Compound & Case & Theory & Remark & Initial-state adsorption energy ΔE_ads (negative if energetically favourable) [eV] & ΔE_rxn (separated reactants → separated products) [eV] & Reaction energy from separated reactants to separated products at the most favorable site found [eV] & net energy change for adsorption plus surface reaction, starting from separated reactants and excluding product desorption [eV] & Desorption energy E_des of the gaseous product [eV] \\
\hline
hydroxylated α-cristobalite SiO2(101) (single silanols, 4.9 OH/nm²) & reaction Sn-O-H* + SiCl4 → Sn-O-SiCl3* + HCl (next cycle's ligand exchange; following O-H* + SnCl4 → O-SnCl3* + HCl and then O-SnCl3* + H2O → O-SnCl2(OH)* + HCl and then O-SnCl2(OH)* + H2O → O-SnCl(OH)2* + HCl and then O-SnCl(OH)2* + H2O → O-Sn(OH)3* + HCl; the grafted Sn is bonded to one O and one OH of the surface), slab area 1.63 nm² per cell & rev-vdW-DF2//r2SCAN+rVV10 & not checked against measurements; the starting surface has a lower form & -0.49 & -0.52 & -0.57 & -0.80 & 0.28 \\